{"compound": "Ru", "space_group": "P63/mmc", "system": "Al-P pair (Al on Ru's site and P on Ru's site), 96-site supercell, 4.61 Å apart, on lattice sites 4.69 Å apart, sharing 2 host neighbours", "method": "r2SCAN", "relaxation volume difference ΔΩ_rel (pair minus sum of isolated defects) [Å³]": 0.0, "maximum host-atom displacement [Å]": 0.03, "QTAIM atomic charge q(Al) [e]": 1.99, "d_min(Al-Ru) [Å]": 2.66, "offset Δr(Al) from the lattice site [Å]": 0.00, "QTAIM atomic charge q(P) [e]": -0.35}